First-principles data

## dissociation step *MoO(OH)Cl₂ → *MoOCl₂ + *OH on the (321) facet of Mo
harmonic transition-state theory on RPBE//rev-vdW-DF2 results
remark: further bonds break past the saddle
200 °C forward rate constant, log10(k/s⁻¹): 8.7
300 °C forward rate constant, log10(k/s⁻¹): 9.4
400 °C forward rate constant, log10(k/s⁻¹): 10.0
300 °C reverse rate constant per site at unit coverages, log10(k/s⁻¹): 4.8